## amorphous Rh50Ti50 (a-Rh50Ti50), melt-quenched, static structure
LDA + Kubo-Greenwood on PBEsol geometries results
remark: the same calculation in r2SCAN missed its lab check on glasses; a learned potential made the glass
residual resistivity: 176 μΩ cm

## CoSi [P213], random distribution of interstitial carbon, c = 12.0/100 per lattice site, FM starting guess, static ions, averaged over current directions, 1/ρ = 1/ρ_↑ + 1/ρ_↓
r2SCAN + Kubo-Greenwood on PBEsol geometries results
remark: not checked against measurements; spin mixing could raise it; unreliable and perhaps mostly an artifact, as the method gives even the perfect crystal a sizable resistivity; the host has few or slow carriers, so it may be off severalfold; the interstitials may not be on their most stable site; another site could change it twofold or more; the lattice partly rebuilt itself on relaxing; a cell changed shape, which a film might not allow; not fully relaxed; this functional tends to overestimate metals' moments
residual resistivity: 377 μΩ cm
residual resistivity per defect concentration: 31 μΩ cm per % of sites

## AlRu [Pm-3m], Ge randomly substituted for Al, mean over directions with stationary atoms, defect-to-lattice-site ratio 25.0:100, or 50% of the aluminum positions
LDA + Kubo-Greenwood on PBEsol geometries results
remark: the extrapolation to zero broadening is over 20% unsure
residual resistivity: 8.3 μΩ cm
residual resistivity per defect concentration: 0.33 μΩ cm per % of sites

## RhSi [Pnma], randomly placed N atoms on Rh sites, 6.0 per 100 lattice sites, or 12% of the Rh sites, atoms at rest, averaged over directions
LDA + Kubo-Greenwood on PBEsol geometries results
remark: the true value may be far higher, owing to localization; the host has few or slow carriers, so it may be off severalfold; many defects may have changed form on relaxing
residual resistivity: 287 μΩ cm
residual resistivity per defect concentration: 48 μΩ cm per % of sites

## CuAl2 [I4/mcm], randomly placed Sb atoms on Al sites, 11.9 per 100 lattice sites, or 18% of the Al sites, atoms at rest, averaged over directions
LDA + Kubo-Greenwood on PBEsol geometries results
remark: not fully relaxed
residual resistivity: 25.3 μΩ cm
residual resistivity per defect concentration: 2.1 μΩ cm per % of sites

## AlNi [Pm-3m], Cl randomly substituted for Ni, mean over directions with stationary atoms, defect-to-lattice-site ratio 11.8:100, or 24% of the nickel positions
PBEsol + Kubo-Greenwood results
remark: the lattice partly rebuilt itself on relaxing; a cell changed shape, which a film might not allow
residual resistivity: 182 μΩ cm
residual resistivity per defect concentration: 15 μΩ cm per % of sites

## Ta [Im-3m], Zn randomly substituted for Ta, c = 6.0/100 per lattice site, no phonons, direction-averaged
PBEsol + Kubo-Greenwood results
residual resistivity: 29.4 μΩ cm
residual resistivity per defect concentration: 4.9 μΩ cm per % of sites

## amorphous W54Si36C10 (a-W54Si36C10), melt-quenched, static structure
PBEsol + Kubo-Greenwood results
remark: the same calculation in r2SCAN missed its lab check on glasses; a learned potential made the glass
residual resistivity: 196 μΩ cm

## TiSi2 [Fddd], randomly placed Ag atoms on Ti sites, 11.9 per 100 lattice sites, or 36% of the Ti sites, atoms at rest, averaged over directions
PBEsol + Kubo-Greenwood results
residual resistivity: 165 μΩ cm
residual resistivity per defect concentration: 14 μΩ cm per % of sites

## Ru [P63/mmc], Sn randomly substituted for Ru, c = 6.2/100 per lattice site, no phonons, direction-averaged
r2SCAN + Kubo-Greenwood on PBEsol geometries results
residual resistivity: 53.2 μΩ cm
residual resistivity per defect concentration: 8.5 μΩ cm per % of sites

## amorphous Ru65Ta35 (a-Ru65Ta35), melt-quenched, static structure
PBEsol + Kubo-Greenwood results
remark: the same calculation in r2SCAN missed its lab check on glasses; a learned potential made the glass
residual resistivity: 132 μΩ cm

## AlIr [Pm-3m], Si randomly substituted for Al, mean over directions with stationary atoms, defect-to-lattice-site ratio 2.8:100, or 6% of the aluminum positions
LDA + Kubo-Greenwood on PBEsol geometries results
remark: the extrapolation to zero broadening is over 20% unsure; unreliable and perhaps mostly an artifact, as the method gives even the perfect crystal a sizable resistivity
residual resistivity: 4.8 μΩ cm
residual resistivity per defect concentration: 1.7 μΩ cm per % of sites

## ScAl3 [Pm-3m], W randomly substituted for Al, mean over directions with stationary atoms, defect-to-lattice-site ratio 2.9:100, or 4% of the aluminum positions
r2SCAN + Kubo-Greenwood on PBEsol geometries results
residual resistivity: 61.1 μΩ cm
residual resistivity per defect concentration: 21 μΩ cm per % of sites

## Al2Pt [Fm-3m], disorder due to antisite defects, long-range order parameter S = 0.00, with 1 fully ordered and 0 fully disordered, static lattice, directionally averaged
LDA + Kubo-Greenwood on PBEsol geometries results
remark: not checked against measurements; the lattice partly rebuilt itself on relaxing; a cell changed shape, which a film might not allow
residual resistivity: 144 μΩ cm

## CoSi2 [Fm-3m], Sb randomly substituted for Si, mean over directions with stationary atoms, defect-to-lattice-site ratio 12.1:100, or 18% of the silicon positions
LDA + Kubo-Greenwood on PBEsol geometries results
remark: the extrapolation to zero broadening is over 20% unsure
residual resistivity: 17.9 μΩ cm
residual resistivity per defect concentration: 1.5 μΩ cm per % of sites

## W [Im-3m], randomly placed Cr atoms on W sites, 6.0 per 100 lattice sites, atoms at rest, averaged over directions
r2SCAN + Kubo-Greenwood on PBEsol geometries results
remark: the extrapolation to zero broadening is over 20% unsure; spin-orbit coupling, which is left out, would probably raise it
residual resistivity: 2.0 μΩ cm
residual resistivity per defect concentration: 0.33 μΩ cm per % of sites